First-principles data

LaAlTaNbO8 in P2 | DFT-r2SCAN (remark: doubtful: the cell and its end members may not have kept one structure) | energy of mixing from LaAlTa2O8 and LaAlNb2O8 in the P2 structure: -1.331 meV/atom